Calculated properties

Calculations on migration of O along a Σ3 [11̄0](112) symmetric tilt grain boundary in fcc-Rh with r²SCAN (remark: this method missed its lab check) yield an E_seg relative to the most stable bulk Rh site (negative = bound) of -0.99 eV.